Simulation summary

1. HNMe2 adsorbed on GaN(0001), with OH on three in four of the top Ga atoms and H2O on the rest, coverage 0.95 per nm², reacted: C2H8N (with H from the surface, unbound): RPBE-D3//r²SCAN+rVV10 (remark: not checked against measurements; the slab has an unscreened polarization field; the surface is metastable, as it has a lower form; other products may be lower) reactive adsorption energy from the gas (negative if exothermic) -1.13 eV
2. HfCp(NMe2)3 adsorbed on β-Si3N4(0001) with 6.0 OH and 6.0 NH per nm², coverage 0.67 per nm², reacted: HfC11H24N3 (with H from the surface, on O): rev-vdW-DF2//r²SCAN+rVV10 (remark: not checked against measurements; the surface is metastable, as it has a lower form; other products may be lower) reactive adsorption energy from the gas (negative if exothermic) -1.15 eV
3. O₂ adsorbate on a clean RuAl(110) substrate, coverage 1.00 per nm², reacted: split into 2 × O (on Al and Ru), 1 O-O bond opened: rev-vdW-DF2 (remark: the same calculation in r2SCAN+rVV10 missed its lab check; other products may be lower) reactive adsorption energy from the gas (negative if exothermic) -6.30 eV
4. SiH₄/c-TaN(100), clean surface, distorted, coverage 0.65 per nm², reacted: split into SiH2 (on N and Ta) and 2 × H (on Ta), 2 Si-H bonds opened: r²SCAN+rVV10 (remark: this method missed its lab check; the thin slab distorts; the surface is metastable, as it has a lower form; other products may be lower) reactive adsorption energy from the gas (negative if exothermic) -1.59 eV
5. CH₂/Si(100)-(2×1)-Cl (one Cl bonded to each dimer atom), coverage 0.85 per nm², reacted: its C on 2 Si, inserted into a surface bond, and in the surface 1 Si-Si bond opened: HSE06-D3//r²SCAN+rVV10 (remark: not checked against measurements; other products may be lower) reactive adsorption energy from the gas (negative if exothermic) -4.91 eV
6. hexafluorobutadiene adsorbed on α-cristobalite SiO2(101) with 4.9 Si-CH3 per nm², coverage 0.61 per nm², reacted: C5H3F6 (with CH3 from the surface, on Si): r²SCAN+rVV10 (remark: not checked against measurements; other products may be lower) reactive adsorption energy from the gas (negative if exothermic) -1.09 eV
7. ClF₃ adsorbate on a clean MgO(100) substrate, coverage 0.71 per nm², reacted: split into F2Cl (on Mg) and F (on Mg), 1 Cl-F bond opened: ωB97M-V//r²SCAN+rVV10 (remark: not checked against measurements; other products may be lower) reactive adsorption energy from the gas (negative if exothermic) -1.32 eV
8. hexafluoroacetylacetone (enol) adsorbed on bare RuO2(110), coverage 0.85 per nm², reacted: split into C5HO2F6 (on Ru) and H (on O), 1 O-H bond opened: r²SCAN+rVV10 (remark: this method missed its lab check; the slab's magnetism is unchecked; the slab's magnetism is probably much exaggerated; other products may be lower) reactive adsorption energy from the gas (negative if exothermic) -2.92 eV
9. BH₃ on O-precovered Ru(0001) (quarter monolayer, hcp hollows, 2×2 periodicity), coverage 0.99 per nm², reacted: split into BH2 (on O and Ru) and H (on Ru), 1 B-H bond opened: vdW-DF2 (remark: not checked against measurements; counts from the monomer, though the vapour can be largely dimers; other products may be lower) reactive adsorption energy from the gas (negative if exothermic) -1.43 eV
10. TiCl₄ on the rutile SnO₂ (110) surface, bare, coverage 0.78 per nm², reacted: split into TiCl3 (on O and Sn) and Cl (on Sn), 1 Ti-Cl bond opened: r²SCAN+rVV10 (remark: not checked against measurements; depends on the slab's thickness; other products may be lower) reactive adsorption energy from the gas (negative if exothermic) -3.74 eV
11. AlCl3 adsorbed on hydroxylated wurtzite ZnO(0001), with 5.6 bridging OH per nm², coverage 0.92 per nm², reacted: split into AlCl2 (on O and Zn) and Cl (on Zn), 1 Al-Cl bond opened: r²SCAN+rVV10 (remark: not checked against measurements; the slab has an unscreened polarization field; counts from the monomer, though the vapour can be largely dimers; other products may be lower) reactive adsorption energy from the gas (negative if exothermic) -4.99 eV
12. adsorbed SiCl₄ on amorphous HfO₂ at an OH coverage of 6.7 groups per nm², coverage 0.84 per nm², reacted: split into SiCl3 (on O) and Cl (on Hf), 1 Si-Cl bond opened: r²SCAN+rVV10 (remark: not checked against measurements; one small patch, and a learned potential made the glass; other products may be lower) reactive adsorption energy from the gas (negative if exothermic) -2.05 eV
13. Si₂Cl₆ on p(2×1)-O/Mo(110), 0.5 ML O in threefold hollows, coverage 0.89 per nm², reacted: split into Si2Cl4 (on O) and 2 × Cl (on Mo), 2 Si-Cl bonds opened: vdW-DF2 (remark: not checked against measurements; other products may be lower) reactive adsorption energy from the gas (negative if exothermic) -2.29 eV
14. ZnEt2 adsorbed on bare CoSi2(111), ending in a Si-Co-Si trilayer, coverage 0.91 per nm², reacted: split into ZnC2H5 (on Co and Si) and C2H5 (on Si), 1 Zn-C bond opened: r²SCAN+rVV10 (remark: not checked against measurements) reactive adsorption energy from the gas (negative if exothermic) -2.79 eV
15. Zr(NMe2)4 adsorbed on amorphous InGaZnO4 with 6.9 OH per nm², coverage 0.86 per nm², reacted: ZrC8H25N4 (with H from the surface, on Ga and O): r²SCAN+rVV10 (remark: not checked against measurements; one small patch, and a learned potential made the glass; the surface is metastable, as it has a lower form; other products may be lower) reactive adsorption energy from the gas (negative if exothermic) -3.76 eV
16. F2 adsorbed on amorphous Al2O3 with 7.2 F per nm², coverage 0.90 per nm², reacted: split into 2 × F (on Al), 1 F-F bond opened: rev-vdW-DF2//r²SCAN+rVV10 (remark: not checked against measurements; one small patch, and a learned potential made the glass; the surface is metastable, as it has a lower form; other products may be lower) reactive adsorption energy from the gas (negative if exothermic) -3.08 eV